the aqueous conversion of [Ge(H2PO4)(OH)(H2O)] (trigonal pyramidal, singlet, ligand bound by 1 phosphoryl O, protonated at phosphoryl O ×2) to [Ge(H2PO4)(OH)(H2O)2] (seesaw, singlet, ligand bound by 1 phosphoryl O, protonated at phosphoryl O ×2) (balanced by liquid water; ligand, in any protonation state: phosphate) was studied in LC-ωPBE-D3(BJ)/SMD//B3LYP-D4 with no outer waters (remark: not checked against measurements), where its standard-state Gibbs free energy change (25 °C) equals 18.8 kJ/mol.

the aqueous conversion of [Fe(C5H11NO2S)(OH)(H2O)4]²⁺ (octahedral, sextet, ligand bound by 1 carboxyl O, protonated at amine N) to [Fe(C5H11NO2S)(OH)(H2O)2]²⁺ (octahedral, sextet, ligand bound by 1 amine N, 1 carboxyl O and 1 thioether S, protonated at carboxyl O) (balanced by liquid water; ligand, in any protonation state: L-methioninate) was studied in PBE0-D3(BJ)/SMD//B3LYP-D4 with no outer waters (remark: not checked against measurements), where its standard-state Gibbs free energy change (25 °C) equals 5.2 kJ/mol.

the aqueous conversion of [Mn(SO4)2(H2O)4]²⁻ (octahedral, sextet, ligand bound by 2 sulfuryl O) to [Mn(SO4)2(H2O)3]²⁻ (octahedral, sextet, ligand bound by 3 sulfuryl O) (balanced by liquid water; ligand, in any protonation state: sulfate) was studied in ωB97M-V/SMD//B3LYP-D4 with no outer waters (remark: not checked against measurements), where its standard-state Gibbs free energy change (25 °C) equals 4.6 kJ/mol.

Within ωB97M-V/SMD//B3LYP-D4 with no outer waters, the aqueous conversion of [Ce(NO3)(H2O)7]²⁺ (capped square antiprismatic, doublet, ligand bound by 2 O) to [Ce(NO3)(H2O)6]²⁺ (dodecahedral, doublet, ligand bound by 2 O) (balanced by liquid water; ligand, in any protonation state: nitrate) (remark: not checked against measurements) is found to have a standard-state Gibbs free energy change (25 °C) of 3.3 kJ/mol.

the aqueous conversion of [Co(C2H6NO)(H2O)4]²⁺ (octahedral, singlet, ligand bound by 1 alcohol O and 1 amine N) to [Co(C2H7NO)(OH)(H2O)3]²⁺ (octahedral, singlet, ligand bound by 1 alcohol OH and 1 amine N, protonated at coordinated alcohol O) (balanced by liquid water; ligand, in any protonation state: ethanolamine) was studied in ωB97M-V/SMD//B3LYP-D4 with no outer waters (remark: not checked against measurements), where its standard-state Gibbs free energy change (25 °C) equals 2.9 kJ/mol.

the aqueous conversion of [Zr(C4H5NO4)(OH)2(H2O)2] (pentagonal bipyramidal, singlet, ligand bound by 1 amine N and 2 carboxyl O) to [Zr(C4H5NO4)(OH)2(H2O)] (octahedral, singlet, ligand bound by 1 amine N and 2 carboxyl O) (balanced by liquid water; ligand, in any protonation state: iminodiacetate) was studied in r2SCAN-D4/SMD//B3LYP-D4 with no outer waters (remark: not checked against measurements), where its standard-state Gibbs free energy change (25 °C) equals 9.5 kJ/mol.

Within ωB97M-V/SMD//B3LYP-D4 with 12 explicit outer waters and a learned potential's vibrations, the aqueous conversion of [Co(NH3)6]²⁺ (octahedral, quartet) to [Co(NH3)6]²⁺ (octahedral, doublet) (remark: not checked against measurements; unsure by about 10 kJ/mol; a structure keeps a stray imaginary mode) is found to have a standard-state Gibbs free energy change (25 °C) of 13.0 kJ/mol.

the aqueous conversion of [HgBr(H2O)4]⁺ (distorted square pyramidal, singlet) to [HgBr(H2O)2]⁺ (T-shaped, singlet) (stoichiometry completed with H₂O(l)) was studied in PBE0-D3(BJ)/SMD//B3LYP-D4 with no outer waters (remark: not checked against measurements), where its standard-state Gibbs free energy change (25 °C) equals -0.4 kJ/mol.

Within ωB97M-V/SMD//B3LYP-D4 with no outer waters, the aqueous conversion of [TaOF2(OH)2(H2O)]⁻ (distorted octahedral, singlet) to [TaF2(OH)4]⁻ (octahedral, singlet) (stoichiometry completed with H₂O(l)) (remark: not checked against measurements) is found to have a standard-state Gibbs free energy change (25 °C) of 0.2 kJ/mol.